PdNiBi [P-62m, no. 189] by HSE -> arithmetic mean of the Voigt and Reuss shear moduli 26.61 GPa, polycrystalline Young's modulus (Hill) 74.06 GPa, C11 155.5 GPa, C12 99.61 GPa, C13 94.92 GPa, C33 137.9 GPa
LuPtGe3 [I4mm, no. 107] by PET-OMat-S (machine-learned potential) -> C11 127.9 GPa, C12 87.10 GPa, C13 79.63 GPa, C33 150.7 GPa, C44 -21.19 GPa
TaHfWMo [P4mm, no. 99] by r²SCAN -> mass density 15.18 g/cm³, mean NN distance 2.805 Å, length of lattice vector a 3.252 Å, unit-cell parameter c 6.614 Å, mean distance d_avg of the 8 nearest atoms from the Hf site 2.884 Å
RuIr3 [P4/mmm], on the lattice of FeIr3 by PBEsol+SOC -> DOS within ~0.4 eV of E_F 0.876 states/eV per atom
V3Mo5 [P4/mmm, no. 123] by GGA-PBEsol (remark: without LO-TO splitting) -> highest optical phonon frequency at Γ 309 cm⁻¹
Au4H4Se3S [Cm] by rVV10 -> hole conductivity effective mass (directional harmonic mean) 0.376 m₀, arithmetic mean of the Voigt and Reuss shear moduli 3.09 GPa, polycrystalline Young's modulus (Hill) 8.84 GPa, maximum zone-centre vibrational frequency of the computational cell 2438 cm⁻¹, Poisson's ratio (Hill) 0.428
B20 MnSi, (001) biaxial strain, ε = +0.75% by PBEsol+DMFT -> largest screened d-shell local moment in the paramagnetic phase 0.822 Bohr magnetons, highest instantaneous on-site magnetic moment of the d electrons 2.052 Bohr magnetons, quasiparticle mass enhancement 1/Z 2.025
CsIO3 [R3m], on the lattice of RbIO3 by HSE (remark: without LO-TO splitting) -> highest optical phonon frequency at Γ 797 cm⁻¹
Sc2GaN3 [C2/c] by GW (G₀W₀@HSE06) -> calculated energy band gap 2.14 eV
CaIn2Ga2 [P-3m1, no. 164] by GGA-PBEsol -> volume 24.6 A^3/atom
Rb2PdF5 [P4/mmm, no. 123] by GGA-PBEsol (remark: without LO-TO splitting) -> highest optical phonon frequency at Γ 535 cm⁻¹
Tl2BaSn2Te4 [C2/m, no. 12] by MS1 -> volume 36.7 A^3/atom
AuInSe2 [R3m] by r²SCAN -> mass density 8.544 g/cm³, mean NN distance 2.768 Å, length of lattice vector a 3.927 Å, unit-cell parameter c 20.51 Å, mean distance d_avg of the 6 nearest atoms from the Au site 2.888 Å
In4BiSb2Se [I-42m, no. 121] by GGA-PBEsol -> calculated energy band gap 0.00 eV
Zr3Ag2PdAl3 [P-62m, no. 189] by GGA-PBEsol (remark: without LO-TO splitting) -> highest optical phonon frequency at Γ 336 cm⁻¹
MoAgNi2 [Pmm2, no. 25] by revTPSS -> DOS within ~0.2 eV of E_F 1.077 states/eV per atom, mean carrier speed at the Fermi energy 2.456 10⁵ m/s
Mg3ZnSe2Te2 [R3m, no. 160], at the lattice parameters of Cd3ZnSe2Te2 by PBEsol0 -> calculated energy band gap 2.71 eV
GeSn9 [R3m, no. 160], (0001) biaxial strain, ε = -1.5% by GGA-PBEsol -> DOS within ~0.2 eV of E_F 0.086 states/eV per atom, elastic strain energy 4.544 meV atom⁻¹, average in-plane stress (tensile positive) -1.440 GPa
Mg4CdZnO6 [P-3m1, no. 164] by HSE -> volume 10.0 A^3/atom
AuAg2In [Pmmm, no. 47] by GGA-PBEsol -> mean ρ_0 × λ over crystal directions 9.216 10⁻¹⁶ Ω m², in-plane ρλ product 8.823 10⁻¹⁶ Ω m², c-axis resistivity–mean free path product 10.12 10⁻¹⁶ Ω m², Poisson's ratio (Hill) 0.397
Zr3Ti3Ge2As [P-62m] by HSE -> calculated energy band gap 0.00 eV
Nb2TiSiC4 [P3m1, no. 156], shear strain of +4.5% between the [1-100] and [0001] directions by r²SCAN -> mean NN distance 1.993 Å, distance from niobium to the closest atom in its first coordination shell 2.056 Å, longest Nb–neighbour distance in the first coordination sphere 2.087 Å
InCu3S2 [C2/m, no. 12] by GGA-PBEsol (remark: without LO-TO splitting) -> highest optical phonon frequency at Γ 331 cm⁻¹
AlGa3AsSb3 [Pmm2, no. 25] by DFT-LDA -> heat of formation -0.19 eV/atom